Calculated properties

Li8S3O (Pm-3m) was studied in PET-OMAD-S (machine-learned potential) (remark: doubtful: the cell and its end members may not have kept one structure), where its energy of mixing from Li2O and Li2S in the Fm-3m structure equals 77.14 meV/atom.